1. dissociation of YBr₂⁻ into YBr⁻ and Br in the gas phase: ωB97M-V//ωB97X-D3(BJ) (remark: not checked against measurements) dissociation energy (T = 0 K) 5.26 eV
2. interstitial O in amorphous InGaZnO4 (cooled at 3 K/ps), at a site where it rests at charge 0 as a peroxide ion, with O bonded to Ga at 2.02 Å, In at 2.22 Å, and O bonded to In at 2.16 Å, In at 2.24 Å: r2SCAN (remark: a learned potential made the glass; not checked against measurements, and a related check on crystals missed; a single hole may be bound too weakly; one site in one model) (0/−) level's depth below the conduction band minimum 0.78 eV, (−/2−) level's depth below the conduction band minimum 0.98 eV, (0/−) level relative to the valence band maximum 0.78 eV, (−/2−) level relative to the valence band maximum 0.58 eV
3. a-SiO₂ with a surface Si-CH₃ concentration of 4.1 × 10¹⁴ cm⁻², etch step (*O)3Si(CH3) + HF(g) + NH3(g) → (*O)3SiF + CH4(g) + NH3(g) (HF replacing CH3, with NH3 as the proton's relay), at the silicon atom originally bound to oxygen at 1.61, 1.64 and 1.66 Å and to carbon at 1.84 Å, with the 1.84 Å bond being cleaved, 1.45 nm² slab model: HSE06-D3(BJ)//r2SCAN+rVV10 with a CCSD(T) cluster correction (remark: r2SCAN+rVV10 missed its lab check on barriers; a higher saddle may lie on the way; may include the release of crowding strain; one patch of a glass that a learned potential made; one site of one small amorphous model; the saddle covers only a later part of the step) Ea (from the adsorbed state) 1.93 eV, transition-state energy minus the sum of the isolated reactant energies 0.91 eV
4. gas-phase dissociative electron attachment e⁻ + HfCp(OMe)2 → HfCp(OMe) + OCH3⁻: PBE0-D3(BJ)//ωB97X-D3(BJ) (remark: not checked against measurements) thermodynamic energy threshold E_thr at 0 K 3.55 eV
5. clean Ir(111) single-crystal surface, ordered monolayer of the thiol C18H38S (R-SH → RS* + ½ H2, R = octadecyl), Γ = 4.49 molecules nm⁻², 2/cell: rev-vdW-DF2 (remark: not checked against measurements; a thicker slab probably binds a little more strongly) per-molecule reaction energy ΔEr (from the uncoated surface and gaseous reactant, ΔEr < 0 favorable) -3.19 eV, ΔE_rxn per unit area (vs uncoated surface + gas, negative if exothermic) -14.3 eV/nm²
6. H-elimination step cyclo[CCH(O)CHCHCHCH]* → cyclo[CCCH(O)CHCHCH]* + H* on an Ru(101̄1) slab: optB88-vdW//rev-vdW-DF2 (remark: the same calculation in rev-vdW-DF2 missed its lab check) activation barrier relative to the adsorbed reactant 0.56 eV
7. aluminum nitride (AlN) (No. 186), primary knock-on nitrogen atom, hexagonal wurtzite lattice, struck atom bound to 4 aluminum atoms, cell of 192 atoms at 0 K, a single 39.1 eV recoil in the [-0.37 1 -0.63 0.32] direction, 20° from heading straight for a bonded atom, initial line of flight missing the aluminum atom 1.8 Å ahead by 0.7 Å: r2SCAN molecular dynamics elapsed time t at peak PE 51.6 fs, distance between the recoiling atom and its original site at the time of maximum PE 2.50 Å, d_min(Al–Al) reached in the cell 1.96 Å, minimum Al–N pair separation r_min attained in the simulation box 1.14 Å, d_min(N–N) reached in the cell 1.15 Å
8. one silver atom on an unsupported 1H-WSe₂ monolayer with two neighbouring selenium vacancies on the upper side: RPBE on r2SCAN+rVV10 geometries (remark: the same calculation in r2SCAN+rVV10 missed its lab check) E_bind at the most favourable binding site, free-atom reference, positive when bound 1.33 eV, energy of the transition state for crossing the sheet, with the free atom as zero 3.01 eV, lowest-energy-site energy with respect to an adatom on the pristine monolayer -1.26 eV, energy relative to an adatom on the pristine sheet at the transition state for passing through 3.07 eV
9. NH/TiN(111) (1 ML, adsorbed at the next-layer N sites), tetrakis(dimethylamido)hafnium adsorbed, 0.93 nm² of surface per supercell: rev-vdW-DF2//r2SCAN+rVV10 (remark: not checked against measurements) adsorption energy for molecular (undissociated) adsorption, negative if favorable -0.78 eV
10. GaF₃(s) (R-3c), etch reaction GaF3(s) + 2 NH3(g) → GaF3(NH3)2(g): r2SCAN+rVV10 energy of the overall reaction per atom removed 0.18 eV
11. O interstitial at the Σ5 (310)[001] symmetric tilt GB of CsCl-structured NiAl, GB solute coverage = 1.29 atoms nm⁻²: LAK + Landauer transport (remark: the same calculation in r2SCAN missed its lab check on pure metals' clean boundaries) added area-specific resistance vs. the undoped boundary 0.084 fΩ m², resistance-area product 0.679 fΩ m², mean probability of electron backscattering at the interface 40.4 %, area-normalized Landauer conductance 0.5949 ×10¹⁵ S/m²
12. rocksalt mercury telluride, r2SCAN-optimized geometry: LAK (remark: without dispersion, so weakly bound layers or chains may lie too far apart; the lattice has imaginary phonons at 295 K in one or more functionals) ballistic-limit conductance per cross-sectional area, current crossing the (001) plane 0.581 ×10¹⁵ S/m², ballistic-limit conductance per cross-sectional area, current crossing the (110) plane 0.647 ×10¹⁵ S/m², ballistic-limit conductance per cross-sectional area, current crossing the (111) plane 0.663 ×10¹⁵ S/m²